Computed values

When Zn(C2H5)(acac) adsorbed on the Cu(111) surface (acac: acetylacetonate) is calculated with r2SCAN+rVV10//rev-vdW-DF2 (remark: the same calculation in rev-vdW-DF2 missed its lab check), the adsorption energy (negative values indicate binding) is -1.68 eV and the E_form using solid Zn and CH4, H2O and H2 gases as references is 6.19 eV.
We ran CCSD(T)//ωB97X-D3(BJ) on the gas-phase dissociative electron attachment e⁻ + Sr(allyl)2 → Sr(allyl)⁻ + allyl (remark: not checked against measurements) and found that its thermodynamic threshold (T = 0 K) is 1.47 eV.
When O3/Ru(0001) with 1.9 acac nm⁻² preadsorbed (1.59 nm² cell, acac: acetylacetonate) is calculated with rev-vdW-DF2 (remark: includes a transfer of charge that depends on the cell, and is probably overstated; an adsorbed state may be short-lived; only a state on top of the layer, and a chemisorbed one may have been missed; it may split as it lands), the Bader charge on the adsorbate (net) is -0.41 e, the ΔΦ_ads is 0.87 eV and the top harmonic vibrational frequency of the adsorbed species is 1055 cm⁻¹.
We ran RPBE//rev-vdW-DF2 on the reaction AlH(Cp)* → Al(Cp)* + H* on Al/Sc-terminated Al3Sc(111) (remark: this method puts whole depositions too far uphill) and found that its ΔrE for separately adsorbed species is -0.23 eV.
We ran RPBE//rev-vdW-DF2 on the reaction NbH3Cp2(g) + 4 SiH4(g) → NbSi2(s) + 2 cyclo[CH(SiH3)CHCHCHCH](g) + 13/2 H2(g) (remark: this method missed its lab check, putting depositions too far uphill) and found that its electronic contribution to the reaction energy is -0.48 eV, its Gibbs free energy change at 200 °C for gaseous reactants and products each at 1 bar is -2.63 eV, its Gibbs free energy change at 300 °C for gaseous reactants and products each at 1 bar is -3.05 eV and its Gibbs free energy change at 400 °C for gaseous reactants and products each at 1 bar is -3.47 eV.
We ran HSE06 ΔSCF on r2SCAN+rVV10 geometries on a Hf atom (in C6H18HfN3; bonded to 3 N, and to O of the surface) of the adsorbed product of the step O-H* + Hf(NMe2)4 → O-Hf(NMe2)3* + HNMe2 on GaAs(110), with one OH on each top Ga and one H on each top As (coverage 0.74 per nm²) (remark: its lab check passed, but had no case like this; the surface is metastable, as it has a lower form; its calibration, in a metal, may not carry over; the product may have lower forms; less sure for a transition metal in a compound) and found that its hafnium 4f7/2 ionisation energy referred to the adsorbate-free surface's vacuum level after calibration against a single measured line is 19.85 eV.
We ran optB88-vdW//rev-vdW-DF2 on the surface reaction Ta(NH)F5(ads) → Ta(HF)NF4(ads) on N-terminated ε-TaN(10-11) (remark: the same calculation in rev-vdW-DF2 missed its lab check; a lower path, on which other bonds change too, may exist; the barrier may be far too high, as the path may not begin at the reactant's lowest pose; only an estimate, as no saddle converged) and found that its forward barrier Ea,fwd, referenced to the adsorbed reactant is 2.16 eV.
We ran binary-encounter-Bethe (BEB) theory on Hartree-Fock orbitals with an ωB97M-V threshold on gaseous Al(GeH3)Cl2 (name: dichloro(germyl)aluminium) (remark: not checked against measurements) and found that its maximum total ionisation cross section by electron impact is 13.2 Å² and its peak position of the electron-impact ionization cross section is 64 eV.
When the reaction Ru(C6H6)(chd)* → Ru(chd)* + C6H6* on Al-terminated RuAl(100) (chd: 1,3-cyclohexadiene) is calculated with rev-vdW-DF2 (remark: this method missed its lab check; only an estimate, as no saddle converged), the forward barrier Ea,fwd, referenced to the adsorbed reactant is 1.56 eV and the apparent activation barrier, referenced to the gas-phase reactant is 0.93 eV.
When the coherent interface of C54 TiSi2(001) with Al-terminated α-Al2O3(0001) (surface unit cell ratio 1:1, rotation angle 0.1°, Al2O3 strain 0.4% and -0.2%, axis convention a < b < c) is calculated with DFT (r2SCAN) (remark: an idealized interface; a lower structure may exist; the interface was relaxed in a higher electronic state), the minimum interfacial Si-Al distance is 2.51 angstrom, the minimum interfacial Si-O distance is 2.80 angstrom, the minimum interfacial Ti-Al distance is 2.86 angstrom and the minimum interfacial Ti-O distance is 2.15 angstrom.
When a C-for-N substitution in delta-TiN is calculated with DFT (r2SCAN) (remark: not checked against measurements), the isotropic elastic dipole (positive for lattice expansion) is 2.3 eV.
When an orthorhombic (Pca2_1) ZrO2(111) ferroelectric capacitor with W-terminated WN(0001) electrodes at zero bias (film thickness 6 cation planes, NiAs-type WN electrodes strained to the film, sharp interfaces, single domain, cubic fluorite reference for P, plane index increasing in the direction of P) is calculated with r2SCAN+rVV10 (remark: not checked against measurements), the layer-projected DOS at the Fermi energy, cation layer 1 is 0.039 per eV per cation, the layer-projected DOS at the Fermi energy, cation layer 2 is 0.0020 per eV per cation, the layer-projected DOS at the Fermi energy, cation layer 3 is 0.00013 per eV per cation, the layer-projected DOS at the Fermi energy, cation layer 4 is 0.00037 per eV per cation, the layer-projected DOS at the Fermi energy, cation layer 5 is 0.0057 per eV per cation and the layer-projected DOS at the Fermi energy, cation layer 6 is 0.13 per eV per cation.